C$_{13}$H$_{11}$N$_3$O$_5$ [P2$_1$, #4] by r²SCAN+rVV10 shifted to the HSE06 gap => refractive index at long wavelengths 1.77, electronic permittivity 3.14, refractive index at 589 nm 1.82, birefringence at long wavelengths 0.413, birefringence at 589 nm 0.466, Abbe number 20
Pd$_2$V$_2$O$_7$ [C2/c, #15] by r²SCAN shifted to the HSE06 gap => refractive index at long wavelengths 2.23, electronic permittivity 4.99, refractive index at 589 nm 2.40, birefringence at long wavelengths 0.469, birefringence at 589 nm 0.571, onset of direct absorption at 1 per μm 2.83 eV
MgZn$_2$O$_3$ [Cc, #9] by r²SCAN shifted to the HSE06 gap => refractive index at long wavelengths 1.83, electronic permittivity 3.34, refractive index at 589 nm 1.88, birefringence at long wavelengths 0.004, birefringence at 589 nm 0.005, Abbe number 20
BaCdIn2Cl6 [R-3] by r²SCAN+rVV10 shifted to the HSE06 gap => refractive index at long wavelengths 1.91, electronic permittivity 3.65, refractive index at 589 nm 1.97, birefringence at long wavelengths 0.002, birefringence at 589 nm 0.012, Abbe number 19
TiSn$_6$F$_{16}$ [C2/c, #15] by r²SCAN+rVV10 shifted to the HSE06 gap => refractive index at long wavelengths 1.80, electronic permittivity 3.25, refractive index at 589 nm 1.85, birefringence at long wavelengths 0.040, birefringence at 589 nm 0.049, Abbe number 23
InSbO$_3$ [R$\bar{3}$, #148] by r²SCAN+rVV10 shifted to the HSE06 gap => refractive index at long wavelengths 1.99, electronic permittivity 3.95, refractive index at 589 nm 2.05, birefringence at long wavelengths 0.115, birefringence at 589 nm 0.125, Abbe number 21
Na$_2$LiHoCl$_6$ [R3, #146] by r²SCAN+rVV10 shifted to the HSE06 gap => refractive index at long wavelengths 1.68, electronic permittivity 2.81, refractive index at 589 nm 1.70, birefringence at long wavelengths 0.002, birefringence at 589 nm 0.002, Abbe number 44
KCdZnBr5 [C2/c] by r²SCAN+rVV10 shifted to the HSE06 gap => refractive index at long wavelengths 1.86, electronic permittivity 3.45, refractive index at 589 nm 1.91, birefringence at long wavelengths 0.040, birefringence at 589 nm 0.045, Abbe number 24
AgAuS$_2$ [P2$_1$/c, #14] by r²SCAN shifted to the HSE06 gap => refractive index at long wavelengths 3.44, electronic permittivity 11.8, refractive index at 589 nm 4.37, birefringence at long wavelengths 1.101, birefringence at 589 nm 2.232, onset of direct absorption at 1 per μm 1.39 eV
LiAgPuCl$_6$ [P$\bar{3}$1c, #163] by r²SCAN+rVV10 shifted to the HSE06 gap => refractive index at long wavelengths 2.02, electronic permittivity 4.07, refractive index at 589 nm 2.28, birefringence at long wavelengths 0.067, birefringence at 589 nm 0.219, onset of direct absorption at 1 per μm 1.99 eV
Na$_2$SrZn$_2$O$_4$ [C2/m, #12] by r²SCAN shifted to the HSE06 gap => refractive index at long wavelengths 1.77, electronic permittivity 3.15, refractive index at 589 nm 1.82, birefringence at long wavelengths 0.125, birefringence at 589 nm 0.133, Abbe number 22
Na$_2$CaCdF$_6$ [P2$_1$/c, #14] by r²SCAN shifted to the HSE06 gap => refractive index at long wavelengths 1.43, electronic permittivity 2.03, refractive index at 589 nm 1.43, birefringence at long wavelengths 0.005, birefringence at 589 nm 0.005, Abbe number 84